Computed values

## Ba$_2$Pb$_4$(OH)$_2$S$_5$ in No. 5, wavelength: 589
HSE06 with independent particles, at long wavelengths results
long-wave refractive index by independent particles on HSE06's bands: 2.81
long-wave birefringence by independent particles on HSE06's bands: 0.045